Computed values

- gaseous CHBr3, name: tribromomethane: binary-encounter-Bethe (BEB) theory on G0W0 levels//ωB97X-D3(BJ) (remark: not checked against measurements) total ionisation cross section σ_ion for 12 eV electrons 0.739 Å², total ionisation cross section σ_ion for 15 eV electrons 3.11 Å², total ionisation cross section σ_ion for 20 eV electrons 6.87 Å², total ionisation cross section σ_ion for 30 eV electrons 11.5 Å², total ionisation cross section σ_ion for 50 eV electrons 14.7 Å², total ionisation cross section σ_ion for 70 eV electrons 14.9 Å²